Computed values

A neutral Se vacancy in a sheet of TiSe2 (36-atom cell) was studied in DFT (PBEsol), where its vertical distance between the top and bottom atoms equals 3.298 Å, its mean radial shift ⟨Δr⟩ of the defect's first neighbours (negative if inward) equals 0.374 Å and its max. displacement of host atoms equals 0.375 Å.